MgLu3O (Pm-3m, #221) (+1% biaxial strain in the (111) plane) was studied in DFT (r2SCAN) (remark: without LO-TO splitting), where its highest Γ-point phonon frequency equals 354 1/cm.

Within HISS+SOC, Ca2Ni (I4/mcm, #140) is found to have a calculated band-gap energy of 0.0 eV.

CsNa2BN2 (I4/mmm) was studied in DFT-PBEsol, where its C13 equals 30.07 GPa, its C33 equals 64.95 GPa, its C44 equals 17.28 GPa, its Poisson's ratio from the Hill-averaged bulk and shear moduli equals 0.290, its polycrystalline longitudinal sound velocity equals 4.452 km/s and its transverse elastic wave velocity in the polycrystal equals 2.422 km/s.

Within BEEF-vdW, ordered Sr0.5Ca0.5Mg2SiSn (Amm2, #38) is found to have a DOS within ~0.2 eV of EF of 0.348 states/eV per atom.